Task: estimate the DFT (PBEsol) result for a neutral Ga-on-C antisite in Nb$_{4}$GaC$_{2}$ in R$\bar{3}$m, #166 (vs. pure elements, 28 atoms/cell).
Answer: E$_{form}$ 4.96 eV

Q: What does SOGGA give for a (10$\bar{1}$0) slab of Y$_{3}$NiGa$_{3}$Sn$_{2}$ in P$\bar{6}$2m, #189 (12.4 Å thin film) (remark: doubtful: it includes the strain energy of another functional's geometry)?
A: The surface formation energy is 1.03 J m-2.

Q: What does vdW-DF3-opt2 give for a (100) film of LaRhPdP$_{2}$ (~8 Å thick, indexed on the ordered crystal's axes)?
A: The E$_{vac}$ − E$_{F}$ is 4.33 eV.

Task: estimate the MS-B86bl result for Mn$_{2}$Cr$_{3}$AlS$_{8}$ in R$\bar{3}$m, #166.
Answer: calculated largest E$_{g}$ near the Fermi energy 0.989 eV and calculated E$_{LUMO}$ − E$_{HOMO}$ 0.989 eV

Q: What does r2SCAN meta-GGA give for an O dopant on a B site (site 2 of 4) in β-B$_{3}$Si (substitution level 1/48)?
A: The unit-cell parameter a is 8.369 angstrom, the lattice constant b is 12.62 angstrom, the unit-cell edge length c is 6.144 angstrom, the avg. dopant–NN distance (6 neighbors) is 2.112 angstrom and the ΔV/V (per-atom volumes) is -0.415 %.

Task: estimate the DFT-LDA result for an Al dopant on an In site in CuInTe$_{2}$ in I$\bar{4}$2d, #122 (substitution level 1/8) (remark: doubtful: it includes the strain energy of another functional's geometry).
Answer: substitution energy -0.36 eV

Q: What does DFT (PBEsol) give for the (110) surface of Sn3Te in P4/mmm (12.3 Å film) (remark: doubtful)?
A: The DOS within ~0.2 eV of E$_{F}$ is 0.441 states/eV per atom.

Task: estimate the r2SCAN meta-GGA result for Ir$_{4}$Ni in R$\bar{3}$m, #166.
Answer: DOS within ~0.4 eV of E$_{F}$ 1.081 states/eV per atom

Task: estimate the DFT (PBEsol) result for a (110) slab of Sc$_{3}$Zn$_{2}$In in P4/mmm, #123 (11.7 Å thin film).
Answer: DOS within ~0.2 eV of E$_{F}$ 0.978 states/eV per atom

Q: What does r2SCAN+rVV10 give for Pb substituting for V in rutile VO2 in P42/mnm (1 in 8)?
A: The substitution energy is 5.56 eV.

Task: estimate the DFT (PBEsol) result for a (110) slab of ZrRhAs in F$\bar{4}$3m, #216 (8.5 Å thin film) (remark: doubtful: the gap is so narrow that the bands may be crossed or inverted).
Answer: calculated lowest direct band-gap energy E$_{dir}$ 0.135 eV

Task: estimate the HSE06 hybrid DFT result for a neutral vacant Mo site (next to 3 S and 3 Se) in Mo₃ReS₄Se₄ in Imm2, no. 44 (pure-element reservoirs, 24-atom supercell) (remark: doubtful: it includes the strain energy of another functional's geometry).
Answer: E$_{form}$ 5.93 eV

Q: What does r2SCAN meta-GGA give for a Mg dopant on a Na site in NaSrBO$_{3}$ in P2$_{1}$/c, #14 (substitution level 1/8)?
A: The unit-cell parameter a is 5.294 angstrom, the lattice constant b is 9.200 angstrom, the unit-cell edge length c is 6.060 angstrom, the avg. dopant–NN distance (6 neighbors) is 2.136 angstrom and the ΔV/V (per-atom volumes) is -0.013 %.

Task: estimate the DFT-LDA result for VNbO$_{4}$ in I$\bar{4}$m2, #119.
Answer: DOS within ~0.4 eV of E$_{F}$ 0.538 states/eV per atom, spin polarization ratio near the Fermi energy 88.15 % and maximum site-projected spin moment 1.651 μ_B

Q: What does r2SCANh give for Sn$_{7}$Ge$_{9}$ in P3m1, #156?
A: The calculated E$_{LUMO}$ − E$_{HOMO}$ is 0.057 eV.

Q: What does DFT-LDA give for a neutral S-on-Sn antisite in SnSTe in I41md (24-atom cell)?
A: The DOS within ~0.4 eV of E$_{F}$ is 0.348 states/eV per atom.